First-principles data

crystal; space group; system; theory; remark; result
Fe7Ni2; P-3m1, No. 164; (0001) surface, film thickness 14.6 Å; DFT (PBEsol); -; "density of states within about 0.2 eV of the Fermi energy 1.216 states/eV per atom; spin polarization ratio near the Fermi energy -58.61 %; largest atomic spin magnetic moment 2.793 Bohr magnetons"
FeCo2; P-3m1, No. 164; (11-20) surface, film thickness 7.9 Å; r2SCAN meta-GGA; -; "density of states within about 0.2 eV of the Fermi energy 0.589 states/eV per atom; spin polarization ratio near the Fermi energy -54.26 %; largest atomic spin magnetic moment 3.171 Bohr magnetons"
Au5Ag6Sn; Immm, No. 71; (001) surface, film thickness 12.3 Å; r2SCAN meta-GGA; doubtful; density of states within about 0.2 eV of the Fermi energy 0.257 states/eV per atom
ordered W0.5Mo0.5Si; P4mm, No. 99; (110) surface, film thickness 11.2 Å; optB86b-vdW; -; density of states within about 0.2 eV of the Fermi energy 0.514 states/eV per atom
Pt2Sn5; -; (10-11) film, about 8 Å thick, with Pb for the outermost Sn; HSE06 hybrid DFT; -; density of states within about 0.2 eV of the Fermi energy 0.327 states/eV per atom
AgCuSn; F-43m, No. 216; -; r2SCAN meta-GGA; -; "density of states within about 0.2 eV of the Fermi energy 0.347 states/eV per atom; mean Fermi velocity ⟨v_F⟩ 12.04 10⁵ m/s"
Sc2Pt2Ga; Immm; (100) surface, 6.3 Å film; DFT (PBEsol); -; density of states within about 0.2 eV of the Fermi energy 0.975 states/eV per atom
Ba4Rh2AuZn; P-6m2, No. 187; (11-20) surface, film thickness 6.8 Å; HSE06 hybrid DFT; doubtful; density of states within about 0.2 eV of the Fermi energy 0.483 states/eV per atom
Ta2Se; P4/nmm; sheet, 2 layers; rVV10; -; density of states within about 0.2 eV of the Fermi energy 0.751 states/eV per atom
Ir2CoAl; -; (11-20) film, about 8 Å thick, with Ag for the outermost Al; DFT (PBEsol); -; "density of states within about 0.2 eV of the Fermi energy 1.125 states/eV per atom; spin polarization ratio near the Fermi energy -20.02 %; largest atomic spin magnetic moment 1.565 Bohr magnetons"
Hf2TiNbN4; R3m, No. 160; -; r²SCAN+D3(BJ); -; density of states within about 0.2 eV of the Fermi energy 0.344 states/eV per atom
Ti2Rh3; I4/mmm, No. 139; (001) surface, film thickness 7.5 Å; HSE06 hybrid DFT; -; density of states within about 0.2 eV of the Fermi energy 0.727 states/eV per atom
PtAg8; I4/mmm, No. 139; (001) surface, film thickness 4.0 Å; DFT (PBEsol); doubtful; density of states within about 0.2 eV of the Fermi energy 0.284 states/eV per atom
Co2AuSn4; R-3m, No. 166; -; DFT (PBEsol); -; "density of states within about 0.2 eV of the Fermi energy 0.508 states/eV per atom; VRH shear modulus G 48.82 GPa; aggregate Young's modulus Y (VRH) 128.3 GPa; second-order elastic constant C11 168.4 GPa; second-order elastic constant C12 91.41 GPa; second-order elastic constant C13 79.52 GPa"
Ti3Mo2Zn; P4/mmm, No. 123; (101) surface, film thickness 9.0 Å; DFT (PBEsol); doubtful: the average over energy may be far from the value at the Fermi level itself, and can even change the other way; density of states within about 0.2 eV of the Fermi energy 1.132 states/eV per atom
IrGe2; Fm-3m, No. 225; (110) surface, film thickness 16.7 Å; DFT-LDA; -; density of states within about 0.2 eV of the Fermi energy 0.446 states/eV per atom
PbFCl-type CeOCl; P4/nmm; (100) surface, 6.0 Å film; DFT-LDA; -; "density of states within about 0.2 eV of the Fermi energy 3.532 states/eV per atom; spin polarization ratio near the Fermi energy 99.39 %; largest atomic spin magnetic moment 0.953 Bohr magnetons"
TiWCu; -; (100)-oriented film, thickness ≈ 8 Å, indices referred to the ordered cell; HSE06 hybrid DFT; -; density of states within about 0.2 eV of the Fermi energy 0.681 states/eV per atom
Ta2MoN3; P-6m2, No. 187; (11-20) surface, film thickness 4.4 Å; r2SCAN meta-GGA; -; density of states within about 0.2 eV of the Fermi energy 0.740 states/eV per atom
MnP-type ZrTe; Pnma; (110) surface, 10.0 Å film; DFT (PBEsol); -; density of states within about 0.2 eV of the Fermi energy 0.870 states/eV per atom
Fe3Ni; R-3m, No. 166; (0001) surface, film thickness 5.7 Å; r²SCAN+rVV10; -; "density of states within about 0.2 eV of the Fermi energy 0.729 states/eV per atom; spin polarization ratio near the Fermi energy -59.09 %; largest atomic spin magnetic moment 3.178 Bohr magnetons"
YNi2Zn4; -; (100)-oriented film, thickness t ≈ 10 Å (ordered-cell indices), Mg substitution at the outermost Zn sites; mBEEF; -; density of states within about 0.2 eV of the Fermi energy 0.653 states/eV per atom
YRh2Ga2; -; (100) film, about 8 Å thick (on the ordered crystal's own axes); HSE06 hybrid DFT; -; density of states within about 0.2 eV of the Fermi energy 0.362 states/eV per atom
Ta2Co; I4/mcm; (100) surface, 9.1 Å film; r²SCAN+rVV10; -; density of states within about 0.2 eV of the Fermi energy 0.993 states/eV per atom